Computed values

Sr2Ag3ZnAl4 (space group P-4m2) by r2SCAN meta-GGA -> ρλ along the worst axis 18.3 ×10⁻¹⁶ Ω m²
CaLa3In12 (space group P4/mmm) by r2SCAN meta-GGA -> ρλ along the worst axis 15.0 ×10⁻¹⁶ Ω m²
PdInSn2 (space group P21/m) by r2SCAN meta-GGA -> ρλ along the worst axis 13.9 ×10⁻¹⁶ Ω m²
Ba2AgIn2 (space group C2/m) by r2SCAN meta-GGA -> ρλ along the worst axis 44.7 ×10⁻¹⁶ Ω m²
Nb3Mo3Al2 (space group R32) by r2SCAN meta-GGA -> ρλ along the worst axis 14.5 ×10⁻¹⁶ Ω m²
Sc3Cu (space group Pnma) by r2SCAN meta-GGA -> ρλ along the worst axis 97.2 ×10⁻¹⁶ Ω m²
Hf4Zr2Ga3N3 (space group C2/c) by r2SCAN meta-GGA -> ρλ along the worst axis 23.9 ×10⁻¹⁶ Ω m²
Sc4CoIr2 (space group R-3m) by r2SCAN meta-GGA -> ρλ along the worst axis 26.7 ×10⁻¹⁶ Ω m²